DFT results

DFT (PBEsol) predicts that ZrCu2Ga in Fm-3m has a bulk modulus B of 144 GPa.
DFT (PBEsol) gives BaHfF6 in R-3m a formation energy from the elements of -3.8 eV atom⁻¹.
SevenNet-l3i5+D3(BJ) (machine-learned potential) gives ZnSiN₂ in R3m a lowest zone-centre optic mode frequency (negative when imaginary) of 166.1 cm^-1.
DFT (PBEsol) gives Al₂Te₃ in I4₁md (remark: without LO-TO splitting) a highest optical phonon frequency at Γ of 389 cm^-1.
hybrid DFT (HSE06) gives Ta3Ti2N5 in P-6m2 a net spin moment of 0.2 μB per atom.
DFT (r2SCAN) predicts that Ag₆Ga in C2/m has a mean distance d_avg of the 12 nearest atoms from the Ga site of 2.880 Å.
HSE06+D3 gives ZnBr2 in P-3m1 (remark: without LO-TO splitting) a highest optical phonon frequency at Γ of 196 cm^-1.
DFT (PBEsol) predicts that InScAu₂Si₂ in P6̄m2 has a mean density of states in a window of roughly ±0.2 eV centred on E_F of 0.380 states/eV per atom, a VRH shear modulus G of 49.47 GPa, an E_VRH of 128.8 GPa, an elastic modulus C11 of 210.3 GPa, an elastic modulus C12 of 100.0 GPa and an elastic modulus C13 of 59.57 GPa.